Relaxed structures from a DFT study of interstitial H near the interface of ZrO2/SiO2 on Si(001)

They can include metastable forms and reference structures, such as a clean host or a free molecule. Learned potentials proposed many of the starting structures, and made any amorphous part.

A periodic cell (H5O130Si122Zr33, charge +1), relaxed in HSE06:
290
Lattice="10.8885 0 0 0 10.8885 0 1.0815 -0.3679 38.1182" pbc="T T T"
O 2.864 2.701 0.146
O 8.331 8.086 0.224
Si 4.036 3.829 0.301
Si 9.467 9.244 0.312
Si 1.608 1.704 0.44
Si 2.01 7.031 0.406
Si 4.108 9.361 0.44
Si 7.212 6.95 0.531
Si 7.519 1.779 0.598
Si 9.187 3.555 0.639
Si 2.841 0.031 1.637
Si 0.255 8.131 1.578
Si 8.489 0.001 1.744
Si 5.681 2.765 1.672
Si 3.04 5.441 1.737
Si 8.322 5.366 1.827
Si 5.642 8.178 1.765
Si 0.117 2.745 1.869
Si 4.283 1.363 2.995
Si 9.798 6.777 3.024
Si 1.544 9.518 3.025
Si 1.573 4.141 3.088
Si 4.356 6.784 3.147
Si 7.042 9.556 3.071
Si 9.799 1.279 3.212
Si 6.936 4.087 3.179
Si 5.644 0.018 4.402
Si 2.944 2.728 4.392
Si 2.931 8.177 4.403
Si 8.419 8.155 4.389
Si 8.366 2.695 4.454
Si 0.233 5.477 4.46
Si 0.274 10.827 4.514
Si 5.661 5.455 4.554
Si 1.624 1.365 5.805
Si 6.999 1.354 5.797
Si 4.267 4.071 5.818
Si 9.75 4.082 5.789
Si 1.587 6.837 5.798
Si 7.075 6.827 5.822
Si 4.302 9.534 5.779
Si 9.752 9.489 5.812
Si 8.384 -0.007 7.127
Si 0.235 2.725 7.145
Si 2.932 5.469 7.148
Si 2.973 0.013 7.173
Si 5.658 2.725 7.151
Si 8.415 5.445 7.177
Si 0.227 8.155 7.176
Si 5.683 8.187 7.151
Si 4.337 1.376 8.537
Si 9.738 1.36 8.488
Si 1.584 4.114 8.502
Si 7.02 4.08 8.509
Si 4.316 6.808 8.504
Si 9.767 6.806 8.549
Si 1.593 9.527 8.511
Si 7.051 9.544 8.515
Si 11.082 -0.018 9.837
Si 2.98 2.788 9.845
Si 5.722 0.026 9.878
Si 8.373 2.71 9.862
Si 5.674 5.448 9.87
Si 11.127 5.447 9.894
Si 2.978 8.184 9.868
Si 8.394 8.179 9.888
Si 1.586 1.386 11.079
Si 9.712 4.093 11.201
Si 1.614 6.826 11.228
Si 7.015 6.819 11.231
Si 4.385 9.539 11.209
Si 7.053 1.363 11.296
Si 4.343 4.111 11.281
Si 9.733 9.543 11.274
Si 3.003 0.101 12.402
Si 11.087 2.667 12.437
Si 2.998 5.525 12.615
Si 8.374 5.473 12.581
Si 5.713 8.186 12.643
Si 11.14 8.185 12.583
Si 8.361 -0.03 12.703
Si 5.707 2.739 12.664
Si 1.557 4.053 13.713
Si 1.705 9.622 13.74
Si 4.308 1.328 13.937
Si 9.81 1.343 13.934
Si 9.762 6.833 13.941
Si 7.052 4.13 14.03
Si 4.291 6.923 14.064
Si 7.038 9.49 14.16
Si 0.595 0.21 15.144
Si 2.652 2.536 15.071
Si 10.963 5.195 15.07
Si 8.759 2.984 15.207
Si 3.321 8.794 15.209
Si 5.131 10.414 15.231
Si 5.905 5.774 15.318
Si 8.277 7.865 15.478
O 1.6 1.409 15.617
O 9.871 4.104 15.684
O 7.099 6.783 15.782
H 0.852 5.816 16.166
O 3.076 3.368 16.409
O 11.221 10.263 16.537
H 5.401 -0.054 16.637
O 8.219 2.232 16.56
O 5.205 5.38 16.739
O 2.543 8.699 16.687
O 8.939 8.118 16.98
Si 1.321 9.402 17.503
Si 2.636 3.437 17.956
O 6.532 3.538 18.016
Si 7.947 2.753 18.06
O 1.133 4.062 18.122
O 10.085 5.977 18.066
Si 5.378 4.655 18.153
Si 9.843 7.568 18.212
O 11.284 8.288 18.217
O 9.294 3.545 18.525
O 2.691 1.954 18.57
O 3.884 4.234 18.652
Si 10.565 4.556 18.683
O 1.958 10.323 18.671
O 7.648 1.552 19.072
O 5.987 5.61 19.324
Si 2.08 0.809 19.499
O 9.123 7.855 19.674
O 0.601 1.355 19.947
O 6.789 10.158 20.012
O 10.771 4.76 20.274
Si 7.627 0.628 20.376
O 9.204 0.332 20.702
O 2.967 0.591 20.831
Si 6.425 5.283 20.841
Si 10.511 1.114 21.185
O 7.852 4.627 21.192
Zr 6.033 8.85 21.242
Si 9.263 8.082 21.269
O 5.302 4.277 21.517
O 6.366 6.743 21.538
O 7.052 1.275 21.728
O 3.238 5.85 21.739
O 10.359 9.09 21.761
Zr 9.791 4.55 21.899
O 4.164 8.324 21.997
O 7.883 8.612 22.041
O 10.115 2.469 22.058
O 9.399 6.671 22.116
O 2.941 3.191 22.261
Si 3.889 4.475 22.272
O 1.575 7.808 22.253
O 11.364 0.411 22.406
Si 3.03 7.273 22.467
O 5.585 10.218 22.6
H 6.072 3.35 22.704
Zr 2.857 1.075 22.751
O 11.347 4.885 23.273
Zr 0.698 9.288 23.272
Zr 7.639 6.775 23.368
O 2.605 10.055 23.537
Zr 6.511 0.922 23.639
O 6.091 2.905 23.571
O 1.577 1.989 23.946
O 3.881 4.71 23.921
O 8.9 4.88 23.988
O 6.529 5.26 23.952
Zr 10.446 1.637 24.132
O 3.36 7.292 24.14
O 5.915 7.718 24.15
Zr 4.512 9.264 24.098
O 4.351 1.143 24.189
O 8.466 1.912 24.207
Zr 1.908 3.941 24.337
O 10.653 -0.229 24.833
O 11.454 7.86 24.798
Zr 10.413 6.019 24.907
O 8.742 7.443 24.915
Zr 7.481 3.64 24.976
O 6.154 10.181 25.022
Zr 5.061 6.072 25.091
O 10.984 3.208 25.437
O 1.405 5.564 25.635
O 6.536 1.694 25.722
O 2.743 3.081 26.049
O 5.604 4.168 25.996
O 3.602 9.068 26.044
Zr 4.632 2.391 26.106
Zr 2.144 7.425 26.115
O 6.659 6.347 26.506
O 8.58 9.742 26.638
O 3.769 6.206 26.656
O 9.765 6.011 26.773
O 1.538 0.808 26.939
Zr 8.267 7.574 26.933
Zr 10.465 10.44 26.9
Zr 6.733 10.622 26.868
O 7.941 3.72 26.991
O 9.967 1.481 27.139
O 1.198 9.126 27.098
O 4.659 0.662 27.316
Zr 0.937 2.756 27.293
Zr 2.925 10.412 27.359
O 6.469 8.799 27.757
Zr 6.482 4.839 27.933
O 5.01 3.246 28.193
O 1.874 6.964 28.217
O 7.275 1.064 28.322
O 9.859 7.911 28.27
O 10.366 3.911 28.359
Zr 8.837 2.487 28.485
O 2.275 3.804 28.465
Zr 3.236 5.581 28.641
O 7.947 6.126 28.695
Zr 9.875 5.832 28.961
O 5.158 6.263 29.02
O 10.575 10.369 28.999
Zr 11.576 8.501 29.199
O 2.692 9.655 29.195
Zr 5.659 1.759 29.407
O 0.92 1.868 29.494
O 7.242 3.426 29.552
Zr 5.8 8.193 29.573
O 5.423 10.461 29.819
O 3.719 1.462 29.985
O 11.034 6.877 30.297
O 9.231 1.877 30.393
Zr 2.349 2.948 30.36
O 2.928 5.071 30.53
O 7.388 8.145 30.595
Zr 10.843 0.498 30.751
Zr 3.684 10.352 30.783
O 9.514 4.634 30.949
O 4.465 8.457 31.085
O 11.607 9.341 31.088
O 5.8 2.495 31.401
Zr 7.896 3.241 31.565
O 1.929 0.82 31.766
O 1.039 3.674 31.803
Si 10.565 4.471 32.158
Si 7.694 8.379 32.166
O 3.473 3.339 32.253
O 7.055 4.918 32.277
O 2.412 7.186 32.443
O 9.145 7.809 32.445
Zr 11.128 7.851 32.395
O 9.848 0.142 32.459
O 7.456 9.935 32.495
Si 4.802 2.56 32.693
Zr 2.503 5.157 32.661
O 7.76 1.694 32.77
O 11.227 5.781 32.813
O 3.168 9.802 32.884
O 4.233 1.05 32.979
O 6.492 7.571 32.986
Si 8.377 0.249 33.109
Si 2.701 0.445 33.168
O 4.733 5.916 33.18
Zr 4.06 7.918 33.2
O 9.779 3.556 33.271
Si 6.379 5.916 33.32
O 5.413 3.244 34.03
O 11.167 8.711 34.162
O 1.908 0.76 34.493
O 2.423 5.199 34.609
O 8.231 0.067 34.723
O 7.195 5.806 34.718
Si 9.985 3.41 34.935
O 3.397 7.593 35.025
O 11.506 2.85 35.278
O 8.78 2.485 35.435
O 3.477 2.492 35.504
O 9.635 4.884 35.48
O 9.251 7.437 35.456
Si 1.948 1.916 35.649
Si 5.1 2.756 35.578
Si 10.735 8.12 35.6
O 6.193 1.541 35.721
Si 8.487 6.028 35.696
Si 2.423 6.431 35.661
Si 7.805 1.226 35.768
O 11.809 6.959 35.923
O 5.424 3.773 36.804
O 10.806 9.199 36.828
O 1.878 1.219 37.102
O 2.855 5.871 37.113
O 7.871 5.965 37.188
O 8.168 0.772 37.258
H 5.832 9.562 37.342
H 10.73 3.603 37.417
O 4.106 7.862 38.077

A periodic cell (H5O130Si122Zr33, net moment 1 μB), relaxed in HSE06:
290
Lattice="10.8885 0 0 0 10.8885 0 1.0815 -0.3679 38.1182" pbc="T T T"
O 2.865 2.721 0.193
O 8.33 8.112 0.246
Si 4.04 3.846 0.322
Si 9.471 9.267 0.294
Si 1.605 1.722 0.449
Si 2.014 7.052 0.398
Si 7.211 6.972 0.529
Si 4.113 9.388 0.452
Si 7.519 1.797 0.593
Si 9.187 3.573 0.644
Si 2.838 0.051 1.648
Si 0.254 8.149 1.569
Si 8.492 0.019 1.739
Si 5.685 2.778 1.683
Si 3.035 5.463 1.742
Si 8.317 5.384 1.829
Si 5.643 8.195 1.772
Si 0.112 2.76 1.88
Si 4.282 1.379 3.005
Si 9.796 6.796 3.022
Si 1.539 9.531 3.026
Si 1.569 4.159 3.092
Si 7.044 9.575 3.072
Si 9.792 1.293 3.217
Si 6.935 4.103 3.185
Si 4.351 6.802 3.152
Si 5.641 0.03 4.407
Si 2.939 2.743 4.397
Si 2.924 8.191 4.408
Si 8.416 8.17 4.39
Si 8.361 2.708 4.46
Si 0.225 5.492 4.462
Si 0.267 10.839 4.516
Si 5.654 5.468 4.557
Si 1.617 1.377 5.807
Si 6.992 1.367 5.802
Si 4.26 4.085 5.823
Si 9.744 4.095 5.793
Si 1.579 6.849 5.802
Si 7.069 6.84 5.823
Si 4.296 9.546 5.783
Si 9.745 9.502 5.816
Si 8.375 0.003 7.132
Si 0.226 2.735 7.149
Si 2.963 0.024 7.176
Si 5.647 2.735 7.156
Si 2.922 5.48 7.153
Si 8.405 5.455 7.18
Si 0.218 8.165 7.181
Si 5.674 8.197 7.155
Si 4.326 1.385 8.541
Si 9.727 1.37 8.492
Si 1.573 4.123 8.506
Si 7.009 4.09 8.512
Si 4.306 6.818 8.51
Si 1.583 9.536 8.514
Si 7.041 9.553 8.52
Si 9.756 6.815 8.553
Si 11.069 -0.013 9.841
Si 2.969 2.796 9.849
Si 5.709 0.032 9.883
Si 8.357 2.718 9.866
Si 5.662 5.456 9.876
Si 11.113 5.453 9.899
Si 2.965 8.192 9.873
Si 8.38 8.184 9.893
Si 1.574 1.392 11.079
Si 9.692 4.102 11.205
Si 1.599 6.832 11.232
Si 7.002 6.825 11.24
Si 4.373 9.543 11.215
Si 7.038 1.369 11.301
Si 4.33 4.117 11.286
Si 9.719 9.546 11.278
Si 2.989 0.106 12.403
Si 11.067 2.669 12.43
Si 2.983 5.531 12.618
Si 8.355 5.478 12.595
Si 11.122 8.185 12.589
Si 8.341 -0.03 12.705
Si 5.691 2.744 12.67
Si 5.698 8.187 12.654
Si 1.533 4.057 13.703
Si 1.692 9.623 13.736
Si 4.29 1.332 13.941
Si 9.794 1.342 13.926
Si 7.031 4.131 14.044
Si 9.745 6.838 13.956
Si 4.275 6.922 14.075
Si 7.023 9.491 14.171
Si 0.575 0.205 15.139
Si 2.625 2.542 15.062
Si 10.945 5.19 15.075
Si 8.74 2.972 15.208
Si 3.302 8.795 15.212
Si 5.112 10.418 15.236
Si 5.881 5.77 15.343
Si 8.26 7.868 15.502
O 1.578 1.409 15.602
O 9.852 4.094 15.673
O 7.079 6.785 15.78
H 0.839 5.805 16.169
O 3.029 3.395 16.387
O 8.205 2.197 16.545
O 11.196 10.253 16.523
H 5.38 -0.049 16.641
O 2.517 8.698 16.68
O 5.189 5.389 16.765
O 8.907 8.117 17.004
Si 1.291 9.394 17.502
Si 2.585 3.434 17.939
Si 7.903 2.721 18.046
O 6.469 3.474 17.95
O 1.081 4.051 18.107
O 10.055 5.967 18.055
Si 5.346 4.613 18.163
Si 9.818 7.554 18.237
O 11.261 8.272 18.203
O 2.644 1.935 18.506
O 9.232 3.546 18.492
O 3.838 4.214 18.637
Si 10.513 4.541 18.686
O 1.92 10.319 18.663
O 7.621 1.526 19.064
O 5.974 5.505 19.357
Si 2.032 0.82 19.474
O 9.125 7.833 19.703
O 11.449 1.371 19.914
O 6.769 10.152 20.051
O 10.709 4.725 20.268
Si 7.638 0.605 20.38
O 9.221 0.277 20.639
O 2.92 0.625 20.801
Si 6.346 5.174 20.9
Si 10.497 1.083 21.17
O 7.793 4.555 21.238
Si 9.241 8.025 21.312
Zr 6.02 8.83 21.297
O 5.196 4.15 21.504
O 6.298 6.653 21.565
O 7.157 1.296 21.745
O 3.227 5.86 21.667
O 10.306 9.054 21.826
Zr 9.742 4.49 21.915
O 4.165 8.309 21.976
O 10.075 2.417 22.053
O 9.378 6.602 22.121
O 7.85 8.516 22.066
O 2.718 3.246 22.166
Si 3.771 4.447 22.213
O 1.579 7.823 22.188
O 11.365 0.386 22.372
H 5.151 2.443 22.415
Si 3.024 7.263 22.432
Zr 2.906 1.082 22.715
O 5.598 10.195 22.651
O 4.822 1.851 23.115
O 11.28 4.842 23.268
Zr 0.733 9.283 23.255
Zr 7.572 6.625 23.358
O 2.672 10.056 23.452
Zr 6.667 0.906 23.665
O 1.618 1.938 23.948
O 3.809 4.654 23.862
O 6.422 5.058 23.881
O 8.831 4.86 23.977
Zr 10.48 1.609 24.127
O 3.329 7.232 24.093
O 5.893 7.612 24.15
O 8.472 1.879 24.249
Zr 4.535 9.206 24.152
Zr 1.871 3.911 24.341
O 11.44 7.846 24.743
O 10.685 -0.238 24.832
Zr 10.37 6.028 24.853
O 8.687 7.411 24.87
Zr 7.415 3.583 25.009
O 6.184 10.166 25.032
Zr 5.007 5.965 25.08
O 3.749 0.641 25.38
O 10.972 3.152 25.419
O 1.342 5.546 25.6
O 6.39 1.691 25.686
O 5.543 4.11 25.999
O 3.666 8.836 26.036
O 2.695 3.152 26.091
Zr 2.116 7.381 26.099
Zr 4.54 2.322 26.365
O 6.654 6.292 26.469
O 3.719 6.099 26.634
O 8.579 9.742 26.629
O 9.742 6.012 26.732
Zr 8.262 7.568 26.893
Zr 10.474 10.451 26.919
Zr 6.74 10.622 26.903
O 1.453 0.828 27.044
O 7.895 3.663 27.021
O 1.234 9.153 26.993
Zr 3.019 10.499 26.989
O 9.924 1.485 27.159
Zr 0.926 2.761 27.306
O 4.777 0.652 27.672
O 6.458 8.803 27.76
Zr 6.479 4.831 27.946
O 1.843 6.925 28.184
O 9.921 7.936 28.187
O 5.008 3.253 28.297
O 7.322 1.042 28.362
O 10.364 3.945 28.356
Zr 8.842 2.502 28.516
O 2.287 3.784 28.507
Zr 3.239 5.567 28.639
O 7.974 6.133 28.668
Zr 9.908 5.888 28.919
O 5.153 6.273 28.997
O 2.781 9.667 29
O 10.591 10.363 29.02
Zr 11.676 8.552 29.131
Zr 5.673 1.669 29.479
O 0.906 1.904 29.555
O 7.259 3.431 29.589
Zr 5.754 8.225 29.577
O 5.432 10.443 29.982
O 3.73 1.473 30.09
O 11.045 6.974 30.279
O 9.243 1.883 30.433
Zr 2.369 2.956 30.402
O 2.918 5.106 30.544
O 7.356 8.153 30.587
Zr 3.552 10.314 30.68
Zr 10.865 0.521 30.754
O 9.539 4.662 30.956
O 0.93 9.389 31.042
O 4.375 8.408 31.055
O 5.836 2.495 31.468
Zr 7.915 3.264 31.573
O 1.938 0.88 31.808
O 1.064 3.715 31.849
Si 7.706 8.414 32.142
Si 10.583 4.516 32.167
O 3.511 3.396 32.273
O 7.075 4.951 32.287
Zr 11.166 7.905 32.331
O 9.176 7.879 32.394
O 9.879 0.097 32.462
O 2.409 7.225 32.469
O 7.465 9.967 32.491
Si 4.824 2.604 32.738
Zr 2.518 5.199 32.657
O 7.834 1.723 32.807
O 11.232 5.844 32.8
O 3.207 9.852 32.873
O 6.519 7.607 32.989
Si 8.409 0.257 33.11
O 4.246 1.138 33.134
Si 2.743 0.489 33.183
O 4.748 5.962 33.179
Zr 4.073 7.97 33.173
O 9.806 3.608 33.296
Si 6.391 5.953 33.316
O 5.432 3.321 34.07
O 11.185 8.722 34.141
O 1.927 0.776 34.516
O 2.429 5.227 34.616
O 8.253 0.078 34.732
O 7.205 5.839 34.723
Si 10.006 3.44 34.947
O 3.417 7.631 35.023
O 11.524 2.877 35.307
O 8.811 2.503 35.456
O 9.645 4.904 35.518
O 9.267 7.459 35.459
O 3.491 2.528 35.557
Si 5.115 2.79 35.591
Si 2.444 6.47 35.647
Si 10.754 8.142 35.575
O 6.213 1.577 35.73
Si 1.966 1.936 35.656
Si 8.497 6.054 35.693
Si 7.824 1.248 35.759
O 11.832 6.999 35.943
O 5.44 3.79 36.84
O 10.802 9.22 36.818
O 1.883 1.239 37.118
O 2.876 5.902 37.107
O 7.871 5.999 37.19
O 8.17 0.79 37.26
H 10.748 3.627 37.433
H 5.842 9.594 37.36
O 4.111 7.89 38.097

A periodic cell (H5O130Si122Zr33, charge -1), relaxed in HSE06:
290
Lattice="10.8885 0 0 0 10.8885 0 1.0815 -0.3679 38.1182" pbc="T T T"
O 2.86 2.721 0.209
Si 4.037 3.846 0.309
O 8.32 8.112 0.268
Si 9.466 9.261 0.296
Si 1.6 1.721 0.449
Si 2.007 7.043 0.388
Si 7.203 6.968 0.528
Si 4.106 9.385 0.452
Si 7.513 1.792 0.592
Si 9.181 3.57 0.647
Si 2.833 0.049 1.649
Si 0.25 8.141 1.567
Si 8.488 0.016 1.74
Si 5.679 2.778 1.678
Si 3.032 5.459 1.737
Si 8.31 5.38 1.83
Si 5.635 8.192 1.774
Si 0.105 2.756 1.882
Si 4.277 1.378 3.002
Si 9.79 6.793 3.02
Si 1.532 9.526 3.023
Si 1.565 4.157 3.089
Si 7.037 9.573 3.071
Si 9.785 1.291 3.219
Si 6.927 4.1 3.184
Si 4.342 6.799 3.15
Si 5.634 0.028 4.405
Si 2.932 2.74 4.395
Si 2.916 8.188 4.406
Si 8.408 8.166 4.388
Si 8.352 2.705 4.46
Si 0.219 5.488 4.459
Si 0.26 10.834 4.515
Si 5.646 5.466 4.556
Si 1.609 1.374 5.805
Si 6.984 1.365 5.802
Si 4.251 4.082 5.822
Si 9.736 4.092 5.792
Si 1.57 6.847 5.8
Si 7.061 6.837 5.822
Si 4.288 9.543 5.781
Si 9.737 9.499 5.815
Si 8.366 0.001 7.13
Si 0.217 2.731 7.146
Si 2.954 0.021 7.174
Si 5.638 2.732 7.155
Si 2.913 5.477 7.151
Si 8.396 5.452 7.178
Si 0.209 8.162 7.18
Si 5.665 8.194 7.153
Si 4.316 1.382 8.54
Si 9.718 1.368 8.491
Si 1.563 4.12 8.503
Si 6.999 4.087 8.511
Si 4.297 6.815 8.508
Si 1.573 9.534 8.513
Si 7.031 9.551 8.516
Si 9.747 6.812 8.551
Si 11.059 -0.015 9.84
Si 2.958 2.793 9.845
Si 5.699 0.028 9.881
Si 8.347 2.715 9.865
Si 11.102 5.449 9.896
Si 5.652 5.453 9.874
Si 2.955 8.189 9.872
Si 8.369 8.182 9.889
Si 1.563 1.391 11.078
Si 9.681 4.099 11.204
Si 1.588 6.829 11.229
Si 6.991 6.824 11.236
Si 4.363 9.54 11.215
Si 7.026 1.365 11.299
Si 4.318 4.113 11.283
Si 9.706 9.544 11.276
Si 2.979 0.106 12.401
Si 11.055 2.666 12.431
Si 2.971 5.526 12.615
Si 8.345 5.478 12.591
Si 11.11 8.182 12.585
Si 8.328 -0.034 12.705
Si 5.678 2.739 12.668
Si 5.687 8.183 12.653
Si 1.521 4.055 13.701
Si 1.68 9.621 13.728
Si 4.276 1.33 13.944
Si 9.78 1.339 13.926
Si 7.017 4.132 14.033
Si 9.733 6.838 13.953
Si 4.263 6.915 14.072
Si 7.008 9.487 14.172
Si 0.561 0.197 15.137
Si 2.611 2.543 15.068
Si 10.936 5.194 15.074
Si 8.722 2.977 15.199
Si 3.283 8.784 15.206
Si 5.094 10.41 15.237
Si 5.864 5.76 15.346
Si 8.247 7.864 15.504
O 1.563 1.403 15.587
O 9.838 4.096 15.652
O 7.064 6.779 15.758
H 0.829 5.809 16.166
O 3.007 3.402 16.382
O 8.172 2.213 16.525
O 11.182 10.235 16.509
H 5.365 -0.057 16.64
O 2.485 8.665 16.657
O 5.177 5.374 16.762
O 8.891 8.108 16.996
Si 1.273 9.374 17.498
Si 2.569 3.436 17.945
Si 7.89 2.711 18.046
O 6.472 3.493 17.97
O 10.023 5.951 18.038
O 1.068 4.063 18.097
Si 5.34 4.626 18.183
Si 9.79 7.539 18.245
O 11.235 8.258 18.192
O 2.603 1.928 18.478
O 9.238 3.513 18.481
O 3.831 4.205 18.632
O 1.929 10.305 18.628
Si 10.497 4.536 18.695
O 7.59 1.466 18.99
O 5.96 5.55 19.348
Si 2.034 0.798 19.464
O 9.087 7.819 19.693
O 11.438 1.302 19.906
O 6.706 10.102 20.022
Si 7.582 0.553 20.32
O 10.703 4.739 20.265
O 9.168 0.257 20.597
O 2.969 0.619 20.749
Si 6.383 5.209 20.887
Si 10.449 1.051 21.145
O 7.83 4.549 21.135
Si 9.219 8.036 21.308
Zr 5.958 8.848 21.365
O 5.266 4.189 21.501
O 6.375 6.677 21.571
O 7.064 1.266 21.657
O 3.224 5.787 21.735
O 4.103 8.226 21.669
O 10.356 9.012 21.754
Zr 9.713 4.485 21.911
O 10.058 2.415 21.988
O 9.348 6.612 22.125
O 7.862 8.584 22.083
O 2.818 3.196 22.162
Si 3.865 4.402 22.247
O 1.564 7.735 22.236
O 11.256 0.341 22.372
Si 3.052 7.249 22.395
Zr 3.012 1.074 22.68
O 5.429 10.25 22.666
O 11.288 4.813 23.246
Zr 0.75 9.247 23.236
Zr 7.578 6.731 23.403
O 2.663 10.011 23.362
H 6.506 2.9 23.538
Zr 6.586 0.997 23.57
O 4.634 1.737 23.706
O 1.644 1.88 23.872
O 3.855 4.61 23.902
O 6.47 5.156 23.934
O 8.857 4.877 23.988
Zr 10.484 1.553 24.08
O 3.406 7.289 24.059
O 5.899 7.706 24.138
O 8.507 1.864 24.208
Zr 1.874 3.869 24.282
Zr 4.469 9.334 24.341
Zr 10.419 6.036 24.831
O 11.488 7.845 24.788
O 10.736 10.622 24.849
O 8.747 7.461 24.892
Zr 7.467 3.617 25.023
O 6.238 10.221 25.005
Zr 5.024 5.995 25.072
O 3.722 0.21 25.404
O 11.01 3.088 25.385
O 1.372 5.497 25.567
O 6.539 1.691 25.675
Zr 4.518 2.166 25.821
O 2.712 3.046 26.031
O 5.569 4.045 26.002
Zr 2.142 7.319 26.168
O 3.716 8.709 26.219
O 6.669 6.334 26.461
O 3.735 6.01 26.627
O 8.645 9.768 26.622
O 9.779 6.004 26.711
Zr 6.87 -0.193 26.847
Zr 8.302 7.593 26.896
Zr 10.554 10.435 26.922
O 7.933 3.711 27.041
O 1.498 0.783 27.078
O 1.292 9.124 27.065
O 9.951 1.461 27.185
Zr 3.047 10.434 27.153
Zr 0.949 2.728 27.274
O 4.708 0.954 27.548
O 6.526 8.879 27.721
Zr 6.501 4.899 27.947
O 1.882 6.857 28.211
O 9.972 7.928 28.169
O 7.271 1.127 28.346
O 10.384 3.929 28.342
Zr 8.862 2.51 28.513
O 2.238 3.764 28.489
O 4.905 3.701 28.588
Zr 3.374 5.468 28.64
O 8.021 6.168 28.662
Zr 9.95 5.871 28.882
O 5.186 6.429 28.987
O 10.619 10.331 29.029
O 2.79 9.628 29.129
Zr 11.707 8.507 29.163
Zr 5.59 1.893 29.328
Zr 5.792 8.331 29.539
O 0.885 1.878 29.571
O 7.275 3.456 29.57
O 5.407 10.489 29.833
O 3.726 1.511 30.081
O 11.035 6.942 30.295
O 9.223 1.861 30.435
Zr 2.34 2.961 30.377
O 2.89 5.103 30.543
O 7.388 8.204 30.572
Zr 3.644 10.364 30.732
Zr 10.857 0.49 30.754
O 9.536 4.626 30.965
O 4.489 8.494 31.132
O 11.747 9.359 31.079
O 5.833 2.498 31.434
Zr 7.901 3.235 31.549
O 1.933 0.852 31.811
O 1.061 3.695 31.865
Si 7.7 8.418 32.137
Si 10.578 4.493 32.175
O 3.504 3.391 32.267
O 7.085 4.929 32.295
Zr 11.144 7.88 32.336
O 2.421 7.218 32.449
O 9.161 7.872 32.424
O 9.864 0.104 32.479
O 7.445 9.963 32.517
Zr 2.513 5.189 32.636
Si 4.822 2.595 32.7
O 7.808 1.724 32.834
O 11.228 5.821 32.81
O 3.199 9.84 32.919
O 6.527 7.591 32.98
Si 8.395 0.259 33.116
O 4.24 1.121 33.089
Si 2.728 0.476 33.187
O 4.754 5.948 33.185
Zr 4.081 7.959 33.159
O 9.812 3.591 33.319
Si 6.397 5.942 33.306
O 5.425 3.292 34.053
O 11.19 8.708 34.154
O 1.923 0.783 34.523
O 2.424 5.221 34.612
O 8.252 0.073 34.745
O 7.204 5.833 34.726
Si 10.004 3.435 34.957
O 3.42 7.626 35.034
O 11.521 2.878 35.338
O 8.815 2.499 35.49
O 9.64 4.897 35.539
O 9.269 7.451 35.483
O 3.492 2.519 35.569
Si 5.114 2.783 35.575
Si 2.448 6.463 35.636
Si 10.761 8.129 35.58
O 6.211 1.573 35.743
Si 1.963 1.938 35.66
Si 8.492 6.048 35.693
Si 7.822 1.244 35.762
O 11.837 6.991 35.97
O 5.434 3.784 36.831
O 10.799 9.213 36.827
O 1.882 1.236 37.125
O 2.881 5.889 37.105
O 7.861 5.997 37.194
O 8.158 0.778 37.269
H 10.752 3.633 37.444
H 5.836 9.591 37.362
O 4.102 7.888 38.107
